First-principles data

BHf$_{3}$In (space group Pm-3m, no. 221) was studied in r2SCAN meta-GGA, where its states at Fermi level with spin-orbit coupling equals 0.47 per eV per atom.